Simulation summary

When the reaction Ru(EtCp)(dmpd)* → Ru(CH3C(CH)CHC(CH2)CH3)(EtCp)* + H* on Ru(10-15) precovered with 5.9 CO per nm² (1.69 nm² cell, dmpd: 2,4-dimethylpentadienyl) is calculated with harmonic transition-state theory on r²SCAN+rVV10//rev-vdW-DF2 (remark: the same calculation in rev-vdW-DF2 missed its lab check on clean surfaces' barriers; the barrier may be too high, as the path starts above the reactants' lowest state; any barrier to entering the layer is left out; may be too fast, as any rise to the separated fragments isn't counted), the log10 of the probability of reaction per impinging gas molecule at 300 °C, provided the layer does not block it is 0.0.
We ran harmonic transition-state theory on optB88-vdW//rev-vdW-DF2 on MoOCl3* → MoCl3* + O* on Mo(110) precovered with 10.7 CO/nm² (surface cell area 1.12 nm²) (remark: the same calculation in rev-vdW-DF2 missed its lab check on clean surfaces' barriers; the saddle has no imaginary mode on a rigid slab; an earlier saddle may be higher; may be too fast, as any rise to the separated fragments isn't counted) and found that its log10 of the probability of reaction per impinging gas molecule at 300 °C, provided the layer does not block it is -3.9.
We ran harmonic transition-state theory on RPBE//rev-vdW-DF2 on the reaction TaCl5* → TaCl4* + Cl* on Si-terminated TaSi2(10-12) precovered with 7.9 Cl per nm² (surface cell area 1.53 nm²) (remark: the layer has a lower arrangement that the search missed; the saddle has no imaginary mode on a rigid slab; the surface itself rearranges; counts from the reactant's rearranged layer; the top may be too high, as its layer is in a higher form than the reactant's; may include a further rebuilding of the surface; may be too fast, as any rise to the separated fragments isn't counted) and found that its log10 of the probability of reaction per impinging gas molecule at 300 °C, provided the layer does not block it is -37.1.
We ran harmonic transition-state theory on optB88-vdW//rev-vdW-DF2 on the reaction O2* → 2 O* on Ir(211) precovered with 1.6 (Cp) per nm² (1.82 nm² cell) (remark: the same calculation in rev-vdW-DF2 missed its lab check on clean surfaces' barriers; any barrier to entering the layer is left out) and found that its log10 of the probability of reaction per impinging gas molecule at 300 °C, provided the layer does not block it is 0.0.
We ran harmonic transition-state theory on optB88-vdW//rev-vdW-DF2 on the reaction TiBr4* → TiBr3* + Br* on Al-terminated Al3Ti(110) precovered with 7.1 CH3 per nm² (1.4 nm² cell) (remark: the same calculation in rev-vdW-DF2 missed its lab check on clean surfaces' barriers; the layer has a lower arrangement that the search missed; the search may have missed a lower arrangement of the layer; the layer is metastable; getting through the layer probably has a higher barrier; may be too fast, as any rise to the separated fragments isn't counted) and found that its log10 of the probability of reaction per impinging gas molecule at 300 °C, provided the layer does not block it is -13.0.
We ran harmonic transition-state theory on rev-vdW-DF2 on the reaction Al(CH3)2Cl* → Al(CH3)2* + Cl* on Al-terminated RuAl(100) precovered with 2.5 Me-amd per nm² (1.61 nm² cell, Me-amd: N,N'-dimethylacetamidinate) (remark: this method missed its lab check on clean surfaces' barriers; the saddle has no imaginary mode on a rigid slab; the layer rearranges into a higher form than its reference, and a lower one may exist; any barrier to entering the layer is left out; may be too fast, as any rise to the separated fragments isn't counted) and found that its log10 of the probability of reaction per impinging gas molecule at 300 °C, provided the layer does not block it is 0.0.
We ran harmonic transition-state theory on optB88-vdW//rev-vdW-DF2 on HI* → H* + I* on Cl-precovered Rh(111) (7.0 Cl/nm²) (surface cell area 1.01 nm²) (remark: the same calculation in rev-vdW-DF2 missed its lab check on clean surfaces' barriers; any barrier to entering the layer is left out) and found that its log10 of the probability of reaction per impinging gas molecule at 300 °C, provided the layer does not block it is -0.5.
We ran harmonic transition-state theory on rev-vdW-DF2 on hydrogen transfer to the surface (SiHCl3* → SiCl3* + H*) on tetragonal WSi2(112) with Si termination and an initial Si adatom density of 14.5 nm⁻² (surface cell area 1.24 nm²) (remark: this method missed its lab check on clean surfaces' barriers; the search may have missed a lower arrangement of the layer) and found that its log10 of the fraction of gas-phase collisions with the surface that lead to reaction at 300 °C is -4.2.
We ran harmonic transition-state theory on rev-vdW-DF2 on the reaction SiH3CH3* → SiH2CH3* + H* on Si-terminated PtSi(011) (axes b < a < c) precovered with 17.7 Pt per nm² (1.58 nm² cell) (remark: this method missed its lab check on clean surfaces' barriers; no saddle was found on the path) and found that its log10 of the fraction of gas-phase collisions with the surface that lead to reaction at 300 °C is 0.0.
We ran harmonic transition-state theory on RPBE//rev-vdW-DF2 on the reaction Ni(CO)4* → Ni(CO)3* + CO* on Ni/Si-terminated NiSi(111) precovered with 6.9 CO per nm² (1.16 nm² cell) (remark: the surface itself rearranges; the layer rearranges into a higher form than its reference, and a lower one may exist; may be too fast, as any rise to the separated fragments isn't counted) and found that its log10 of the probability of reaction per impinging gas molecule at 300 °C, provided the layer does not block it is -24.2.
When the reaction Cu(hfac)(vtms)* → Cu(vtms)* + hfac* on Al-terminated θ-CuAl2(001) precovered with 5.5 C2H5 per nm² (1.83 nm² cell, hfac: hexafluoroacetylacetonate, vtms: vinyltrimethylsilane, SiC5H12) is calculated with harmonic transition-state theory on RPBE//rev-vdW-DF2 (remark: the surface itself rearranges; the layer rearranges into a higher form than its reference, and a lower one may exist; any barrier to entering the layer is left out; no saddle was found on the path; may be too fast, as any rise to the separated fragments isn't counted), the log10 of the probability of reaction per impinging gas molecule at 300 °C, provided the layer does not block it is -44.7.
We ran harmonic transition-state theory on RPBE//rev-vdW-DF2 on the reaction SiCl4* → SiCl3* + Cl* on Co/Si-terminated CoSi(100) precovered with 1.9 (Cp) per nm² (1.56 nm² cell) (remark: any barrier to entering the layer is left out; DFT didn't follow the whole path; may be too fast, as any rise to the separated fragments isn't counted) and found that its log10 of the probability of reaction per impinging gas molecule at 300 °C, provided the layer does not block it is -12.5.